Calculated properties

formula  symmetry  case  theory  cell volume per atom [A^3/atom]
orthorhombic AgNaS  Pnma  at 4 GPa  PBE  18.3
orthorhombic ordered AlP₀.₅As₀.₅  Pmn2₁  -  LDA  21.2
orthorhombic Ni₅La₃Ge  Imma  -  PBE  18.5
tetragonal ordered SrTi₀.₅Zr₀.₅O₃  P4/mmm  at 3 GPa  rigid-ion Morse (force field)  13.1